DFT results

MgAgZn2 (space group I-4m2), (100) surface plane, 8.2 Å thick layer
functional: hybrid DFT (HSE06)
calculated band gap: 0.00 eV

Pb2SnSeTe2 (space group P3m1)
functional: PET-MAD-S 1.6 (machine-learned potential)
shear modulus (Hill average): 20.94 GPa
Young's modulus (Hill average): 53.80 GPa
elastic constant C11: 68.18 GPa
elastic constant C12: 23.75 GPa
elastic constant C13: 33.21 GPa
elastic constant C33: 58.03 GPa

w-boron nitride, F_N, 1 out of 36
functional: PBE0-1/3
calculated widest gap near the Fermi level: 3.684 eV
calculated gap between filled and empty levels: 3.535 eV
lab value: undoped BN (hexagonal, P63/mmc): band gap = 6.5 eV (approximate value)

RbKNaSb (space group F-43m)
functional: DFT (r2SCAN)
mean electron mass: 0.14 electron masses